Crystal & Case & Functional & Result & measured \\
\hline
βII-lithium manganese orthosilicate & 600 K & r2SCAN+U & κ$_L$ along a 6.1 W/mK; lattice thermal conductivity κ$_l$ in the b direction 3.2 W/mK; κ$_{lat}$ (c axis) 4.7 W/mK & - \\
alpha-germanium & 300 K & DFT (r2SCAN) & κ$_{ph}$ 62 W/mK; lattice thermal conductivity without isotope scattering 71 W/mK; κ$_L$ at 100 nm grain size 20 W/mK; thermal diffusivity of the lattice 37 mm²/s; constant-volume heat capacity 1.68 MJ/(m³ K); heat-capacity-weighted anharmonic linewidth-to-frequency ratio in percent 0.42 & thermal conductivity 59 W/(m K) (diamond, 298 K) \\